Crystal & Symmetry & Case & Functional & Result \\
\hline
FeLaPdSb$_2$ & No. 129 & - & optB88-vdW & DOS within ~0.4 eV of E$_F$ 0.890 states/eV per atom \\
ZrRu2Ge2 & I4/mmm & - & HSE06 hybrid DFT & V/N 16.4 Å³/atom \\
ordered IrCoSi$_{0.5}$Ge$_{0.5}$ & No. 129 & (2+2) SL & GGA-PBEsol & net magnetization 0.16 μB per atom \\
CuO$_3$Pr & No. 167 & - & GGA-PBEsol & DOS within ~0.4 eV of E$_F$ 1.351 states/eV per atom; spin polarization P close to the Fermi level 74.41 %; maximum site-projected spin moment 1.504 μ_B \\